First-principles data

* Ba2Cd2Bi2Te (barium cadmium bismuth telluride) (space group R-3m): PBE D_calc 6.52 g/cm^3, atomisation energy per atom 2.65 eV per atom, N(EF) 0.05 per eV per atom
* VMn2As (vanadium manganese arsenide) (space group Fm-3m): r2SCAN D_calc 6.86 g/cm^3, formation energy with respect to competing phases 273 meV atom⁻¹, atomisation energy per atom 3.61 eV per atom, N(EF) 0.89 per eV per atom